When La2BiGaBr3 (P4/mmm) is calculated with r2SCAN meta-GGA (remark: doubtful: the cell and its end members may not have kept one structure), the formation energy referenced to the Pm3̄m phases of La₃GaBr₃ and Bi₃GaBr₃ is 14.73 meV atom⁻¹.